Calculated properties

r2SCAN run on Ba3Zn2Sn3 (Cmcm) finished: NN Zn–Sn separation = 2.85 Å, NN Ba–Sn separation = 3.45 Å, NN Ba–Zn separation = 3.46 Å